Simulation summary

one Cu atom on suspended single-layer 1H-TaS2 with one O substituting for S on the upper side / RPBE on rev-vdW-DF2 geometries (remark: not checked against measurements) / activation energy for passing through the sheet from above, starting from the landing site 2.58 eV / penetration barrier from below, relative to the landing site 3.01 eV
Al segregated at the Σ5 (310)[001] symmetric tilt grain boundary in fcc Rh, Rh-site substitution at the site of greatest compression, GB area per solute 0.91 nm² / r2SCAN meta-GGA (remark: this method missed its lab check) / dopant or impurity segregation energy, bulk Rh substitutional site as zero (negative if trapped) -0.07 eV
γ-InSe, interstitial Na atom (Na_i) / HSE06 + a hydrogenic model with r²SCAN's band mass (remark: a lower state may be missing; this method missed its lab check) / E(1+/0) - E_VBM 1.14 eV / E_CBM - E(1+/0) 0.02 eV
TaSi2 (P6222), C on Si's site / RPBE (remark: not checked against measurements) / relative formation energy of C (most stable site = 0) under extreme Ta-rich conditions, at which a native defect forms at no energy cost 0.00 eV / relative formation energy of C (most stable site = 0) under extreme Si-rich conditions, at which a native defect forms at no energy cost 1.70 eV / ΔE_f relative to the most stable C site (midpoint chemical potentials) 0.00 eV
dehydrated amorphous SiO2 surface exposing strained silicon atoms and bearing 1.4 free OH groups per square nanometer, C atom (bonded to H, O and C) of intact adsorbed benzaldehyde, surface concentration Γ = 0.69 nm⁻² / r²SCAN on r²SCAN+rVV10 geometries (remark: one small patch, and a learned potential made the glass; the surface is metastable, as it has a lower form; at best metastable, as a reacted form is lower) / atoms-in-molecules (AIM) charge on C in the ground state 0.76 e
SiC (P63mc), C vacancy at the Si-core 30° basal Shockley partial, 4H polytype, Burgers vector 1/3⟨1-100⟩, line along ⟨11-20⟩, glide plane (0001), core structure: glide set, with its core atoms paired along the line, one defect per 12.3 Å of line / r2SCAN meta-GGA (remark: this method missed its lab check in Si) / dislocation binding energy with the Fermi level at the middle of the band gap, positive if attractive, defect charge +2 in the bulk and 0 at the dislocation core 2.27 eV / binding energy to the dislocation in charge state +2 (positive = attractive) 1.11 eV / binding energy to the dislocation in charge state +1 (positive = attractive) 1.72 eV / binding energy to the dislocation in charge state 0 (positive = attractive) 2.33 eV / binding energy to the dislocation in charge state -1 (positive = attractive) 2.31 eV
GaN(0001), with OH on three in four of the top Ga atoms and H2O on the rest, after replacing 8.6 OH per nm² by F, 1.05 nm² cell / r²SCAN+rVV10 (remark: the polar slab has an unscreened field; the starting surface has a lower form) / Bader charge state (average net charge) of newly added F attached to 1 Ga -0.74 e / average F–Ga bond length of added F bonded to 1 Ga 1.780 angstrom
polar orthorhombic (Pca21) Hf0.5Zr0.5O2 with Al on 6.25% of the cation sites, Y on 6.25% of the cation sites and compensating vacancies on 3.12% of the O sites, stress-free, one quasi-random Hf14Zr14Al2Y2O62 cell / r²SCAN+rVV10 / average volume per cation 33.44 Å^3 / average anion off-centring along the polar direction, relative to the fluorite sites 0.236 angstrom
fluorinated (-111) facet of m-HfO2 (θ_F = 18.3 nm⁻²), C atom (bonded to 3 H and N; one of 2 alike) of intact adsorbed SiMe3(NMe2), surface concentration Γ = 0.76 nm⁻² / r²SCAN+rVV10 (remark: the surface is metastable, as it has a lower form; a bond of the surface opens) / C–H bond length 1.09 angstrom / C–N bond length 1.50 angstrom / perpendicular height above the outermost heavy atom of the adsorbate-free substrate 2.0 angstrom
gas-phase reaction W(NEt2)5 → WH(NEt2)4 + EtN=CHMe / ωB97M(2)//PBE0-D3(BJ) (remark: not checked against measurements) / ΔH_298K for the reaction 90.0 kJ/mol
a-Si3N4 surface bearing 4.3 NH2 groups and 4.3 NH groups per nm², reaction N-H* + MoO2(acac)2 → N-MoO(OH)(acac)2* (MoO2(acac)2 = bis(acetylacetonato)dioxomolybdenum), 2.33 nm² surface unit cell / optB88-vdW//r²SCAN+rVV10 (remark: r2SCAN+rVV10 missed its lab check on barriers; its edge-sharing tetrahedra may be unusually reactive; one patch of a glass that a learned potential made; the slab has a lower form) / activation barrier from the adsorbed state 0.92 eV / saddle-point energy relative to the isolated reactants -0.45 eV
ZnO, Si–vacancy complex (Si_Zn–V_Zn), charge +1, spin 1/2, about C1 symmetry, nucleus: Zn with 4 O at 1.94 to 2.00 Å, 2.0 Å from the atom with the most spin, the higher in isotropic coupling's size of 2 such / HSE06 hybrid DFT (remark: the isotropic part lacks core polarization) / ⁶⁷Zn principal hyperfine coupling constant (smallest in magnitude) -16.9 MHz / intermediate-magnitude principal value of the ⁶⁷Zn hyperfine tensor -17.7 MHz / largest-magnitude principal value of the ⁶⁷Zn hyperfine tensor -22.8 MHz
Mg at the coincidence interface of Rh(111) with O-terminated α-quartz SiO2(0001), substituting on the most compressed Rh site, one solute atom per 0.81 nm², matched at 13:4 surface cells, rotated by 13.9°, SiO2 strained by -1.5% and -1.5% / r2SCAN meta-GGA (remark: not checked against measurements; an idealized interface, with no sites tried inside the SiO2; a lower, rearranged form isn't counted) / dopant or impurity segregation energy, bulk Rh substitutional site as zero (negative if trapped) -1.82 eV
AlI3 adsorbed on the Cl-precovered (7.8 nm⁻²), Al/Ir-terminated IrAl(110) surface, 1.02 nm² surface supercell / rev-vdW-DF2 (remark: this method missed its lab check on clean surfaces; the layer rearranges into a higher form than its reference, and a lower one may exist) / adsorption energy E_ads (negative = bound) -0.72 eV
monoclinic Ga2O3, missing Ga atom (V_Ga), Ga site, CN = 4 (O), d_avg = 1.84 Å, M = 2 μB (q = +1), 1 μB (q = 0) / HISS (remark: the same atoms are lower as another defect; one charge is never the lowest (negative U); such values missed their lab check) / E_em for electron capture at q = +1 (vertical, if radiative) 1.51 eV / Franck-Condon photoionization energy for electron release from charge 0 4.49 eV
HfZrO4 (Pc), interstitial F, an ordered alloy, in the lowest form on its migration path / HSE06 hybrid DFT (remark: a rival form or path lies close; not checked against measurements) / lowest eigenvalue of the elastic dipole tensor in charge state -1, with the Fermi level at the VBM (positive for lattice expansion) 2.4 eV / P_2 (principal elastic dipole components ordered P_1 ≤ P_2 ≤ P_3, positive = expansive), q = -1, E_F = E_VBM 7.6 eV / elastic dipole tensor, max. principal value (q = -1, E_F at VBM, > 0 for expansion) 14.3 eV